formula; space group; system; functional; lattice thermal conductivity (a) [W/(m K)]; lattice thermal conductivity (b) [W/(m K)]; lattice thermal conductivity (c) [W/(m K)]
ZnNiFe4O8; R3m; temp. 600 K; r²SCAN+U; 9.4; 9.4; 9.1
Ca2ZnMoO6; P21/c; temp. 600 K; r2SCAN; 2.1; 1.9; 2.2